Computed values

Within DFT-r2SCAN, AlN2Sc (P4/mmm, tetragonal) (+2.4% isotropic strain within the (001) plane) is found to have a strain energy of 14.74 meV per atom and a half-trace of the in-plane stress tensor (compression negative) of 9.530 GPa. Ba4Pd4Te3Se (Imm2) (+1% biaxial strain in the (010) plane) was studied in PET-OMat-S (machine-learned potential), where its strain energy equals 2.227 meV per atom and its half-trace of the in-plane stress tensor (compression negative) equals 1.211 GPa. delafossite cuprous aluminate (R-3m, rhombohedral) (+3% isotropic strain within the (10-10) plane) was studied in rigid-ion Morse (force field), where its strain energy equals 26.51 meV per atom and its half-trace of the in-plane stress tensor (compression negative) equals 13.22 GPa. MoPt3 (Pmmn, orthorhombic) (+0.8% isotropic strain within the (100) plane) was studied in MEAM (force field), where its strain energy equals 2.100 meV per atom and its half-trace of the in-plane stress tensor (compression negative) equals 2.694 GPa. Within DFT-r2SCAN, alpha-silver aluminum oxide (+1.6% isotropic strain within the (10-10) plane) is found to have a strain energy of 7.359 meV per atom and a half-trace of the in-plane stress tensor (compression negative) of 6.467 GPa. zirconium molybdate (ZrMo2O8) (C2/c, monoclinic) ([100] axis strained uniaxially by +1%) was studied in DFT-PBEsol, where its strain energy equals 0.348 meV per atom and its applied uniaxial stress (σ > 0 for tension) equals 0.925 GPa. Ag2CdGeS4 (I-4, tetragonal) (+1.5% isotropic strain within the (001) plane) was studied in MACE-MPA-0 (machine-learned potential), where its strain energy equals 1.298 meV per atom and its half-trace of the in-plane stress tensor (compression negative) equals 0.581 GPa. B2GaN2P (I-4m2, tetragonal) (-1% isotropic strain within the (110) plane) was studied in DFT-PBEsol, where its strain energy equals 2.649 meV per atom and its half-trace of the in-plane stress tensor (compression negative) equals -4.428 GPa. Within DFT-PBEsol, BC8 silicon ([111] axis strained uniaxially by -1.2%) is found to have a strain energy of 1.264 meV per atom and an applied uniaxial stress (σ > 0 for tension) of -1.862 GPa. α-cristobalite GeO2 (P41212) (+2.25% uniaxial strain along [100], other dimensions held) was studied in PET-OMAD-S (machine-learned potential), where its strain energy equals 0.963 meV per atom and its applied uniaxial stress (σ > 0 for tension) equals 0.941 GPa. Within rVV10, Se5Te3W4 (P3m1, trigonal) ([1-100] axis strained uniaxially by +1%) is found to have a strain energy of 1.034 meV per atom and an applied uniaxial stress (σ > 0 for tension) of 1.417 GPa. Within rev-vdW-DF2, AlB3N4 (Cm, monoclinic) ([100] axis strained uniaxially by +0.8%) is found to have a strain energy of 0.307 meV per atom and an applied uniaxial stress (σ > 0 for tension) of 1.509 GPa. Zn2GeSiN4 (I-42m) (-1% uniaxial strain along [001]) was studied in optB86b-vdW, where its strain energy equals 0.691 meV per atom and its applied uniaxial stress (σ > 0 for tension) equals -1.934 GPa. Within DFT-PBEsol, rhombohedral BaTiO3 (R3m) (+1% uniaxial strain along [11-20]) is found to have a strain energy of 0.515 meV per atom and an applied uniaxial stress (σ > 0 for tension) of 1.529 GPa. GeSi7 (I-42m, tetragonal) (+1% isotropic strain within the (001) plane) was studied in PET-MAD-S 1.6 (machine-learned potential), where its strain energy equals 1.832 meV per atom and its half-trace of the in-plane stress tensor (compression negative) equals 1.419 GPa. BeHgS3Zn (Imm2, orthorhombic) (-1.5% isotropic strain within the (100) plane) was studied in r2SCAN+D4, where its strain energy equals 4.028 meV per atom and its half-trace of the in-plane stress tensor (compression negative) equals -2.228 GPa. Within DFT-PBEsol, AuLa2LiO2Te2 (P-4m2, tetragonal) (+1.5% isotropic strain within the (001) plane) is found to have a strain energy of 3.397 meV per atom and a half-trace of the in-plane stress tensor (compression negative) of 1.704 GPa. Be2CdTe6Zn3 (P3m1, trigonal) (under +3% shear between [1-100] and [11-20]) was studied in PET-OMat-S (machine-learned potential), where its strain energy equals 1.789 meV per atom and its shear stress component equals 0.691 GPa. CoFe2Ge (P4/mmm, tetragonal) (+0.5% isotropic strain within the (100) plane) was studied in PET-OMat-S (machine-learned potential), where its strain energy equals 0.205 meV per atom and its half-trace of the in-plane stress tensor (compression negative) equals 0.514 GPa. Fr2H3Rb (I4/mmm, tetragonal) (-2% isotropic strain within the (100) plane) was studied in DFT-PBEsol, where its strain energy equals 1.759 meV per atom and its half-trace of the in-plane stress tensor (compression negative) equals -0.486 GPa. Within DFT-PBEsol, In4N4SZn (R3m, rhombohedral) (-1% isotropic strain within the (0001) plane) is found to have a strain energy of 2.520 meV per atom and a half-trace of the in-plane stress tensor (compression negative) of -2.525 GPa. NaRbS2Zn (C2/c, monoclinic) (under +5.4% shear between [010] and [100]) was studied in DFT-r2SCAN, where its strain energy equals 3.473 meV per atom and its shear stress component equals 0.809 GPa. Within r2SCAN+D3(BJ), Cu2O3Si (Cmc2_1, orthorhombic) (+0.8% isotropic strain within the (100) plane) is found to have a strain energy of 1.723 meV per atom and a half-trace of the in-plane stress tensor (compression negative) of 2.791 GPa. AlGaIn2Se4 (C2, monoclinic) (+4.5% isotropic strain within the (001) plane) was studied in DFT-r2SCAN, where its strain energy equals 2.251 meV per atom.